{"compound": "Zn8Se7S", "space_group": "F-43m, #216", "method": "r²SCAN", "constant-volume temperature coefficient of the bandgap at room temperature [meV/K]": -0.32, "zero-point vibrational correction to the bandgap without lattice expansion [meV]": -68, "constant-volume vibrational band-gap renormalisation at room temperature [meV]": -138}